crystal & space group & case & functional & remark & volume per atom [A^3/atom] \\
\hline
Ga$_{2}$PSb & No. 8 & - & PET-MAD-S 1.6 (machine-learned potential) & - & 24 \\
HgZn$_{3}$Ti$_{4}$ & No. 139 & - & HSE06 & - & 16 \\
Sn$_{2}$AsPS$_{6}$ & No. 146 & - & rVV10 & - & 25 \\
chalcopyrite ZnSiP$_{2}$ & No. 122 & - & PET-MAD-S 1.6 (machine-learned potential) & - & 19 \\
LiAlTe2 & P3m1 & - & PET-OMAD-S (machine-learned potential) & - & 26 \\
Pt$_{5}$Pd$_{3}$B$_{4}$ & No. 8 & - & r2SCAN & - & 13 \\
LaAuGa6 & P4/mmm & at 20 GPa & r2SCAN & - & 17 \\
Cu$_{2}$Eu$_{2}$SiGe & No. 187 & - & HSE06 & doubtful: it relaxed to a cell whose proportions differ from the given one's by over 8% & 22 \\
Zn$_{4}$Ag$_{2}$Rh & No. 139 & - & OFR2 & - & 16 \\
Al$_{3}$InP$_{2}$As$_{2}$ & No. 25 & - & SCAN+rVV10 & - & 23 \\
NbF$_{4}$ & No. 139 & under uniaxial strain of -1% in the [100] direction & rVV10 & - & 13 \\
Ga$_{2}$TeS$_{5}$ & No. 1 & - & r2SCAN & doubtful: two programs disagree under PBEsol & 26 \\